First-principles data

vdW-DF-cx predicts that AcLaS4 in #8 (remark: doubtful: it includes the strain energy of another functional's geometry) has a ΔEf of -2.0 eV atom⁻¹. DFT-HSE06 gives Ti8AlSb2 in #12 (remark: doubtful: it includes the strain energy of another functional's geometry) a ΔEf of -0.3 eV atom⁻¹.